Computed values

At the HSE06 + SOC level, an In₀.₃₁₂₅Al₀.₁₈₇₅Ga₀.₅As₀.₃₁₂₅P₀.₆₈₇₅/AlAs₁₋ₓPₓ (x = 0.0625) heterostructure, (001) orientation, at the in-plane lattice constant of In₀.₁₂₅Ga₀.₈₇₅As shows a conduction band offset (AlAs₀.₉₃₇₅P₀.₀₆₂₅ relative to In₀.₃₁₂₅Al₀.₁₈₇₅Ga₀.₅As₀.₃₁₂₅P₀.₆₈₇₅) of -0.152 eV, a valence band offset (In₀.₃₁₂₅Al₀.₁₈₇₅Ga₀.₅As₀.₃₁₂₅P₀.₆₈₇₅ relative to AlAs₀.₉₃₇₅P₀.₀₆₂₅) of 0.188 eV, a calculated band gap E_g of In₀.₃₁₂₅Al₀.₁₈₇₅Ga₀.₅As₀.₃₁₂₅P₀.₆₈₇₅ of 1.87 eV and a calculated band gap E_g of AlAs₀.₉₃₇₅P₀.₀₆₂₅ of 1.90 eV.
At the HSE06 + SOC level, an In₀.₆₈₇₅Al₀.₃₁₂₅As₀.₃₇₅Sb₀.₆₂₅/InₓAl₁₋ₓSb (x = 0.5625) heterostructure, (001) orientation, at the in-plane lattice constant of InP₀.₁₂₅Sb₀.₈₇₅ shows a conduction band offset (In₀.₅₆₂₅Al₀.₄₃₇₅Sb relative to In₀.₆₈₇₅Al₀.₃₁₂₅As₀.₃₇₅Sb₀.₆₂₅) of 0.489 eV, a valence band offset (In₀.₆₈₇₅Al₀.₃₁₂₅As₀.₃₇₅Sb₀.₆₂₅ relative to In₀.₅₆₂₅Al₀.₄₃₇₅Sb) of -0.00197 eV, a calculated band gap E_g of In₀.₆₈₇₅Al₀.₃₁₂₅As₀.₃₇₅Sb₀.₆₂₅ of 0.263 eV and a calculated band gap E_g of In₀.₅₆₂₅Al₀.₄₃₇₅Sb of 0.751 eV.
At the HSE06 + SOC level, Si0.125Ge0.875/Si0.59375Ge0.40625 on Ge(001) shows a conduction band offset (Si₀.₅₉₃₇₅Ge₀.₄₀₆₂₅ relative to Si₀.₁₂₅Ge₀.₈₇₅) of -0.449 eV, a valence band offset (Si₀.₁₂₅Ge₀.₈₇₅ relative to Si₀.₅₉₃₇₅Ge₀.₄₀₆₂₅) of 0.251 eV, a calculated band gap E_g of Si₀.₁₂₅Ge₀.₈₇₅ of 0.811 eV and a calculated band gap E_g of Si₀.₅₉₃₇₅Ge₀.₄₀₆₂₅ of 0.614 eV.
At the HSE06 + SOC level, a Si₁₋ₓGeₓ (x = 0.59375)/Si₁₋ₓGeₓ (x = 0.21875) heterostructure, (001) orientation, at the in-plane lattice constant of Si₀.₅Ge₀.₅ shows a conduction band offset (Si₀.₇₈₁₂₅Ge₀.₂₁₈₇₅ relative to Si₀.₄₀₆₂₅Ge₀.₅₉₃₇₅) of -0.345 eV, a valence band offset (Si₀.₄₀₆₂₅Ge₀.₅₉₃₇₅ relative to Si₀.₇₈₁₂₅Ge₀.₂₁₈₇₅) of 0.260 eV, a calculated band gap E_g of Si₀.₄₀₆₂₅Ge₀.₅₉₃₇₅ of 0.955 eV and a calculated band gap E_g of Si₀.₇₈₁₂₅Ge₀.₂₁₈₇₅ of 0.870 eV.
At the HSE06 + SOC level, a Hg₀.₂₅Cd₀.₆₈₇₅Mg₀.₀₆₂₅Te/InSb heterostructure, (110) orientation, at the in-plane lattice constant of InSb (remark: this method failed a lab check: barrier for electrons) shows a conduction band offset (InSb relative to Hg₀.₂₅Cd₀.₆₈₇₅Mg₀.₀₆₂₅Te) of -0.261 eV.
At the HSE06 + SOC level, an AlAs₁₋ₓSbₓ (x = 0.3125)/GaAs heterostructure, (001) orientation, at the in-plane lattice constant of GaAs shows a conduction band offset (GaAs relative to AlAs₀.₆₈₇₅Sb₀.₃₁₂₅) of -0.0322 eV, a valence band offset (AlAs₀.₆₈₇₅Sb₀.₃₁₂₅ relative to GaAs) of 0.0473 eV, a calculated band gap E_g of AlAs₀.₆₈₇₅Sb₀.₃₁₂₅ of 1.29 eV and a calculated band gap E_g of GaAs of 1.30 eV.
At the HSE06 + SOC level, an Al₀.₁₂₅Ga₀.₈₇₅As₀.₂₅Sb₀.₇₅/InₓGa₁₋ₓAs (x = 0.625) heterostructure, (001) orientation, at the in-plane lattice constant of InP shows a conduction band offset (In₀.₆₂₅Ga₀.₃₇₅As relative to Al₀.₁₂₅Ga₀.₈₇₅As₀.₂₅Sb₀.₇₅) of -0.765 eV, a valence band offset (Al₀.₁₂₅Ga₀.₈₇₅As₀.₂₅Sb₀.₇₅ relative to In₀.₆₂₅Ga₀.₃₇₅As) of 0.551 eV, a calculated band gap E_g of Al₀.₁₂₅Ga₀.₈₇₅As₀.₂₅Sb₀.₇₅ of 0.750 eV and a calculated band gap E_g of In₀.₆₂₅Ga₀.₃₇₅As of 0.536 eV.
According to HSE06 + SOC, a Si₁₋ₓSnₓ (x = 0.03125)/Si₁₋ₓGeₓ (x = 0.59375) heterostructure, (001) orientation, at the in-plane lattice constant of Si has a conduction band offset (Si₀.₄₀₆₂₅Ge₀.₅₉₃₇₅ relative to Si₀.₉₆₈₇₅Sn₀.₀₃₁₂₅) of 0.223 eV, a valence band offset (Si₀.₉₆₈₇₅Sn₀.₀₃₁₂₅ relative to Si₀.₄₀₆₂₅Ge₀.₅₉₃₇₅) of -0.480 eV, a calculated band gap E_g of Si₀.₉₆₈₇₅Sn₀.₀₃₁₂₅ of 0.971 eV and a calculated band gap E_g of Si₀.₄₀₆₂₅Ge₀.₅₉₃₇₅ of 0.713 eV.
At the HSE06 + SOC level, Hg0.4375Mg0.5625S0.375Se0.625/Hg0.375Cd0.625S0.875Te0.125 on MgSe0.875Te0.125(001) shows a conduction band offset (Hg₀.₃₇₅Cd₀.₆₂₅S₀.₈₇₅Te₀.₁₂₅ relative to Hg₀.₄₃₇₅Mg₀.₅₆₂₅S₀.₃₇₅Se₀.₆₂₅) of -0.426 eV, a valence band offset (Hg₀.₄₃₇₅Mg₀.₅₆₂₅S₀.₃₇₅Se₀.₆₂₅ relative to Hg₀.₃₇₅Cd₀.₆₂₅S₀.₈₇₅Te₀.₁₂₅) of -0.368 eV, a calculated band gap E_g of Hg₀.₄₃₇₅Mg₀.₅₆₂₅S₀.₃₇₅Se₀.₆₂₅ of 1.71 eV and a calculated band gap E_g of Hg₀.₃₇₅Cd₀.₆₂₅S₀.₈₇₅Te₀.₁₂₅ of 0.914 eV.
At the HSE06 + SOC level, an InₓAl₁₋ₓAs (x = 0.5)/In₀.₅Al₀.₅As₀.₂₅P₀.₇₅ heterostructure, (001) orientation, at the in-plane lattice constant of In₀.₅Al₀.₅As shows a conduction band offset (In₀.₅Al₀.₅As₀.₂₅P₀.₇₅ relative to In₀.₅Al₀.₅As) of 0.199 eV, a valence band offset (In₀.₅Al₀.₅As relative to In₀.₅Al₀.₅As₀.₂₅P₀.₇₅) of 0.203 eV, a calculated band gap E_g of In₀.₅Al₀.₅As of 1.44 eV and a calculated band gap E_g of In₀.₅Al₀.₅As₀.₂₅P₀.₇₅ of 1.85 eV.
At the HSE06 + SOC level, a ZnₓCd₁₋ₓSe (x = 0.5)/Cd₀.₃₇₅Mg₀.₆₂₅S₀.₆₂₅Se₀.₁₂₅Te₀.₂₅ heterostructure, (001) orientation, at the in-plane lattice constant of InP shows a conduction band offset (Cd₀.₃₇₅Mg₀.₆₂₅S₀.₆₂₅Se₀.₁₂₅Te₀.₂₅ relative to Zn₀.₅Cd₀.₅Se) of 0.449 eV, a valence band offset (Zn₀.₅Cd₀.₅Se relative to Cd₀.₃₇₅Mg₀.₆₂₅S₀.₆₂₅Se₀.₁₂₅Te₀.₂₅) of 0.0624 eV, a calculated band gap E_g of Zn₀.₅Cd₀.₅Se of 1.75 eV and a calculated band gap E_g of Cd₀.₃₇₅Mg₀.₆₂₅S₀.₆₂₅Se₀.₁₂₅Te₀.₂₅ of 2.26 eV.
According to HSE06 + SOC, an InSb/InₓAl₁₋ₓSb (x = 0.6875) heterostructure, (001) orientation, at the in-plane lattice constant of InSb has a conduction band offset (In₀.₆₈₇₅Al₀.₃₁₂₅Sb relative to InSb) of 0.316 eV, a valence band offset (InSb relative to In₀.₆₈₇₅Al₀.₃₁₂₅Sb) of 0.0553 eV, a calculated band gap E_g of InSb of 0.0771 eV and a calculated band gap E_g of In₀.₆₈₇₅Al₀.₃₁₂₅Sb of 0.448 eV.
According to HSE06 + SOC, an In₀.₃₁₂₅Ga₀.₆₈₇₅As₀.₇₅Sb₀.₂₅/InₓGa₁₋ₓAs (x = 0.875) heterostructure, (001) orientation, at the in-plane lattice constant of InP has a conduction band offset (In₀.₈₇₅Ga₀.₁₂₅As relative to In₀.₃₁₂₅Ga₀.₆₈₇₅As₀.₇₅Sb₀.₂₅) of -0.285 eV, a valence band offset (In₀.₃₁₂₅Ga₀.₆₈₇₅As₀.₇₅Sb₀.₂₅ relative to In₀.₈₇₅Ga₀.₁₂₅As) of 0.160 eV, a calculated band gap E_g of In₀.₃₁₂₅Ga₀.₆₈₇₅As₀.₇₅Sb₀.₂₅ of 0.495 eV and a calculated band gap E_g of In₀.₈₇₅Ga₀.₁₂₅As of 0.369 eV.
At the HSE06 + SOC level, a ZnₓCd₁₋ₓTe (x = 0.25)/MgTe heterostructure, (110) orientation, at the in-plane lattice constant of MgTe shows a conduction band offset (MgTe relative to Zn₀.₂₅Cd₀.₇₅Te) of 0.935 eV, a valence band offset (Zn₀.₂₅Cd₀.₇₅Te relative to MgTe) of 0.739 eV, a calculated band gap E_g of Zn₀.₂₅Cd₀.₇₅Te of 1.33 eV and a calculated band gap E_g of MgTe of 3.01 eV.
At the HSE06 + SOC level, an InₓGa₁₋ₓAs (x = 0.3125)/GaAs₁₋ₓPₓ (x = 0.875) heterostructure, (001) orientation, at the in-plane lattice constant of GaAs shows a conduction band offset (GaAs₀.₁₂₅P₀.₈₇₅ relative to In₀.₃₁₂₅Ga₀.₆₈₇₅As) of 0.370 eV, a valence band offset (In₀.₃₁₂₅Ga₀.₆₈₇₅As relative to GaAs₀.₁₂₅P₀.₈₇₅) of 0.367 eV, a calculated band gap E_g of In₀.₃₁₂₅Ga₀.₆₈₇₅As of 0.878 eV and a calculated band gap E_g of GaAs₀.₁₂₅P₀.₈₇₅ of 1.61 eV.
At the HSE06 + SOC level, a GaAs/In₀.₀₆₂₅Al₀.₂₅Ga₀.₆₈₇₅As heterostructure, (001) orientation, at the in-plane lattice constant of GaAs shows a conduction band offset (In₀.₀₆₂₅Al₀.₂₅Ga₀.₆₈₇₅As relative to GaAs) of 0.134 eV, a valence band offset (GaAs relative to In₀.₀₆₂₅Al₀.₂₅Ga₀.₆₈₇₅As) of 0.109 eV, a calculated band gap E_g of GaAs of 1.30 eV and a calculated band gap E_g of In₀.₀₆₂₅Al₀.₂₅Ga₀.₆₈₇₅As of 1.55 eV.
At the HSE06 + SOC level, an Al₀.₈₇₅Ga₀.₁₂₅As₀.₉₃₇₅Sb₀.₀₆₂₅/GaAs₁₋ₓSbₓ (x = 0.125) heterostructure, (001) orientation, at the in-plane lattice constant of InP shows a conduction band offset (GaAs₀.₈₇₅Sb₀.₁₂₅ relative to Al₀.₈₇₅Ga₀.₁₂₅As₀.₉₃₇₅Sb₀.₀₆₂₅) of -0.458 eV, a valence band offset (Al₀.₈₇₅Ga₀.₁₂₅As₀.₉₃₇₅Sb₀.₀₆₂₅ relative to GaAs₀.₈₇₅Sb₀.₁₂₅) of -0.521 eV, a calculated band gap E_g of Al₀.₈₇₅Ga₀.₁₂₅As₀.₉₃₇₅Sb₀.₀₆₂₅ of 1.55 eV and a calculated band gap E_g of GaAs₀.₈₇₅Sb₀.₁₂₅ of 0.569 eV.
According to HSE06 + SOC, a GaAs/InₓAl₁₋ₓAs (x = 0.375) heterostructure, (001) orientation, at the in-plane lattice constant of GaAs has a conduction band offset (In₀.₃₇₅Al₀.₆₂₅As relative to GaAs) of 0.204 eV, a valence band offset (GaAs relative to In₀.₃₇₅Al₀.₆₂₅As) of 0.207 eV, a calculated band gap E_g of GaAs of 1.30 eV and a calculated band gap E_g of In₀.₃₇₅Al₀.₆₂₅As of 1.72 eV.
According to HSE06 + SOC, an In₀.₀₆₂₅Al₀.₄₃₇₅Ga₀.₅N/AlₓGa₁₋ₓN (x = 0.9375) heterostructure, (0001) orientation, at the in-plane lattice constant of AlN has a conduction band offset (Al₀.₉₃₇₅Ga₀.₀₆₂₅N relative to In₀.₀₆₂₅Al₀.₄₃₇₅Ga₀.₅N) of 0.992 eV, a calculated band gap E_g of In₀.₀₆₂₅Al₀.₄₃₇₅Ga₀.₅N of 3.94 eV and a calculated band gap E_g of Al₀.₉₃₇₅Ga₀.₀₆₂₅N of 5.47 eV.
According to HSE06 + SOC, an AlₓGa₁₋ₓSb (x = 0.5625)/AlₓGa₁₋ₓSb (x = 0.3125) heterostructure, (001) orientation, at the in-plane lattice constant of GaSb has a conduction band offset (Al₀.₃₁₂₅Ga₀.₆₈₇₅Sb relative to Al₀.₅₆₂₅Ga₀.₄₃₇₅Sb) of -0.138 eV, a valence band offset (Al₀.₅₆₂₅Ga₀.₄₃₇₅Sb relative to Al₀.₃₁₂₅Ga₀.₆₈₇₅Sb) of -0.110 eV, a calculated band gap E_g of Al₀.₅₆₂₅Ga₀.₄₃₇₅Sb of 1.23 eV and a calculated band gap E_g of Al₀.₃₁₂₅Ga₀.₆₈₇₅Sb of 0.984 eV.
According to HSE06 + SOC, an InAs/AlSb heterostructure, (110) orientation, at the in-plane lattice constant of InAs₀.₇₅P₀.₂₅ has a conduction band offset (AlSb relative to InAs) of 1.15 eV, a valence band offset (InAs relative to AlSb) of -0.298 eV, a calculated band gap E_g of InAs of 0.332 eV and a calculated band gap E_g of AlSb of 1.19 eV. As measured, the interface of AlSb with InAs has a conduction band offset of 1.35 eV (in size). As measured, the interface of InAs with AlSb has a valence band offset of 0.11 eV (AlSb's edge is the higher, 300 K).
At the HSE06 + SOC level, In0.6875Ga0.3125As0.1875P0.8125/Al0.125Ga0.875As0.9375P0.0625 on GaAs(001) shows a conduction band offset (Al₀.₁₂₅Ga₀.₈₇₅As₀.₉₃₇₅P₀.₀₆₂₅ relative to In₀.₆₈₇₅Ga₀.₃₁₂₅As₀.₁₈₇₅P₀.₈₁₂₅) of 0.200 eV, a valence band offset (In₀.₆₈₇₅Ga₀.₃₁₂₅As₀.₁₈₇₅P₀.₈₁₂₅ relative to Al₀.₁₂₅Ga₀.₈₇₅As₀.₉₃₇₅P₀.₀₆₂₅) of -0.148 eV, a calculated band gap E_g of In₀.₆₈₇₅Ga₀.₃₁₂₅As₀.₁₈₇₅P₀.₈₁₂₅ of 1.44 eV and a calculated band gap E_g of Al₀.₁₂₅Ga₀.₈₇₅As₀.₉₃₇₅P₀.₀₆₂₅ of 1.49 eV.
At the HSE06 + SOC level, an InₓAl₁₋ₓN (x = 0.125)/AlₓGa₁₋ₓN (x = 0.1875) heterostructure, (0001) orientation, at the in-plane lattice constant of AlN shows a conduction band offset (Al₀.₁₈₇₅Ga₀.₈₁₂₅N relative to In₀.₁₂₅Al₀.₈₇₅N) of -0.362 eV, a calculated band gap E_g of In₀.₁₂₅Al₀.₈₇₅N of 4.46 eV and a calculated band gap E_g of Al₀.₁₈₇₅Ga₀.₈₁₂₅N of 3.69 eV.
According to HSE06 + SOC, GaAs0.75P0.25/GaAs0.3125P0.6875 on GaAs(001) has a conduction band offset (GaAs₀.₃₁₂₅P₀.₆₈₇₅ relative to GaAs₀.₇₅P₀.₂₅) of 0.0401 eV, a valence band offset (GaAs₀.₇₅P₀.₂₅ relative to GaAs₀.₃₁₂₅P₀.₆₈₇₅) of 0.110 eV, a calculated band gap E_g of GaAs₀.₇₅P₀.₂₅ of 1.51 eV and a calculated band gap E_g of GaAs₀.₃₁₂₅P₀.₆₈₇₅ of 1.66 eV.
According to HSE06 + SOC, a Si₁₋ₓGeₓ (x = 0.15625)/Si heterostructure, (001) orientation, at the in-plane lattice constant of Si has a conduction band offset (Si relative to Si₀.₈₄₃₇₅Ge₀.₁₅₆₂₅) of -0.0420 eV, a valence band offset (Si₀.₈₄₃₇₅Ge₀.₁₅₆₂₅ relative to Si) of 0.164 eV, a calculated band gap E_g of Si₀.₈₄₃₇₅Ge₀.₁₅₆₂₅ of 1.00 eV and a calculated band gap E_g of Si of 1.12 eV.
According to HSE06 + SOC, a CdS₁₋ₓTeₓ (x = 0.625)/CdₓMg₁₋ₓTe (x = 0.9375) heterostructure, (001) orientation, at the in-plane lattice constant of Cd₀.₉₃₇₅Mg₀.₀₆₂₅Te has a conduction band offset (Cd₀.₉₃₇₅Mg₀.₀₆₂₅Te relative to CdS₀.₃₇₅Te₀.₆₂₅) of 0.348 eV, a valence band offset (CdS₀.₃₇₅Te₀.₆₂₅ relative to Cd₀.₉₃₇₅Mg₀.₀₆₂₅Te) of -0.0822 eV, a calculated band gap E_g of CdS₀.₃₇₅Te₀.₆₂₅ of 1.10 eV and a calculated band gap E_g of Cd₀.₉₃₇₅Mg₀.₀₆₂₅Te of 1.36 eV.
According to a dielectric-dependent hybrid + SOC, β-Al0.25In0.25Ga1.5O3/β-Al0.25Ga1.75O3 on β-Ga2O3(010) has a conduction band offset (β-Al₀.₂₅Ga₁.₇₅O₃ relative to β-Al₀.₂₅In₀.₂₅Ga₁.₅O₃) of 0.233 eV, a calculated band gap E_g of β-Al₀.₂₅In₀.₂₅Ga₁.₅O₃ of 5.02 eV and a calculated band gap E_g of β-Al₀.₂₅Ga₁.₇₅O₃ of 5.24 eV.
At the HSE06 + SOC level, an InₓGa₁₋ₓAs (x = 0.8125)/In₀.₈₁₂₅Ga₀.₁₈₇₅As₀.₈₇₅Sb₀.₁₂₅ heterostructure, (001) orientation, at the in-plane lattice constant of In₀.₈₇₅Al₀.₁₂₅As shows a conduction band offset (In₀.₈₁₂₅Ga₀.₁₈₇₅As₀.₈₇₅Sb₀.₁₂₅ relative to In₀.₈₁₂₅Ga₀.₁₈₇₅As) of 0.000528 eV, a valence band offset (In₀.₈₁₂₅Ga₀.₁₈₇₅As relative to In₀.₈₁₂₅Ga₀.₁₈₇₅As₀.₈₇₅Sb₀.₁₂₅) of -0.132 eV, a calculated band gap E_g of In₀.₈₁₂₅Ga₀.₁₈₇₅As of 0.351 eV and a calculated band gap E_g of In₀.₈₁₂₅Ga₀.₁₈₇₅As₀.₈₇₅Sb₀.₁₂₅ of 0.219 eV.
According to HSE06 + SOC, In0.3125Al0.125Ga0.5625As/In0.4375Al0.5Ga0.0625P on GaAs(001) has a conduction band offset (In₀.₄₃₇₅Al₀.₅Ga₀.₀₆₂₅P relative to In₀.₃₁₂₅Al₀.₁₂₅Ga₀.₅₆₂₅As) of 0.252 eV, a valence band offset (In₀.₃₁₂₅Al₀.₁₂₅Ga₀.₅₆₂₅As relative to In₀.₄₃₇₅Al₀.₅Ga₀.₀₆₂₅P) of 0.822 eV, a calculated band gap E_g of In₀.₃₁₂₅Al₀.₁₂₅Ga₀.₅₆₂₅As of 1.09 eV and a calculated band gap E_g of In₀.₄₃₇₅Al₀.₅Ga₀.₀₆₂₅P of 2.16 eV.
At the HSE06 + SOC level, an InP/GaAs heterostructure, (001) orientation, at the in-plane lattice constant of In₀.₀₆₂₅Ga₀.₉₃₇₅As shows a conduction band offset (GaAs relative to InP) of 0.120 eV, a valence band offset (InP relative to GaAs) of -0.305 eV, a calculated band gap E_g of InP of 1.42 eV and a calculated band gap E_g of GaAs of 1.24 eV. Experiment gives the interface of InP with GaAs a conduction band offset of 0.43 eV (in size).
According to HSE06 + SOC, a ZnₓCd₁₋ₓSe (x = 0.4375)/Cd₀.₂₅Mg₀.₇₅S₀.₆₂₅Se₀.₃₇₅ heterostructure, (001) orientation, at the in-plane lattice constant of Zn₀.₃₇₅Cd₀.₆₂₅Se has a conduction band offset (Cd₀.₂₅Mg₀.₇₅S₀.₆₂₅Se₀.₃₇₅ relative to Zn₀.₄₃₇₅Cd₀.₅₆₂₅Se) of 0.721 eV, a valence band offset (Zn₀.₄₃₇₅Cd₀.₅₆₂₅Se relative to Cd₀.₂₅Mg₀.₇₅S₀.₆₂₅Se₀.₃₇₅) of 0.722 eV, a calculated band gap E_g of Zn₀.₄₃₇₅Cd₀.₅₆₂₅Se of 1.67 eV and a calculated band gap E_g of Cd₀.₂₅Mg₀.₇₅S₀.₆₂₅Se₀.₃₇₅ of 3.11 eV.
At the HSE06 + SOC level, Al0.5625Ga0.4375N/Al0.3125Ga0.6875N on GaN(0001) shows a conduction band offset (Al₀.₃₁₂₅Ga₀.₆₈₇₅N relative to Al₀.₅₆₂₅Ga₀.₄₃₇₅N) of -0.331 eV, a calculated band gap E_g of Al₀.₅₆₂₅Ga₀.₄₃₇₅N of 4.22 eV and a calculated band gap E_g of Al₀.₃₁₂₅Ga₀.₆₈₇₅N of 3.80 eV.